Simulation summary

At the level of a mean-field microkinetic model on r²SCAN+rVV10//rev-vdW-DF2 (worse than guessing on published processes), Cu thermal ALD on the Cu(111) surface with Cu(acac)2 as the precursor and O2 as the co-reactant (doses: 10 Pa for 2 s then 100 Pa for 10 s, with 5 s purges, acac: acetylacetonate) (remark: this model missed its lab check; the growth of metal is probably false, as such processes give oxides; the precursor already loosens a ligand as it lands; the model has no sink for the precursor's carbon, so any that stays limits growth; saturation is unsure, as dense layers rebuild the surface; self-limited growth, with solid C favoured) shows a net Cu gain per ALD cycle at a substrate temperature of 100 °C of 0.90 atoms/nm².